Simulation summary

Within r²SCAN, Ti3Mn (Immm) (at 1.5 GPa) is found to have a computed band-gap energy of 0.00 eV. Within r²SCAN, Cr2NiPt5 (#139) is found to have a computed band-gap energy of 0.00 eV.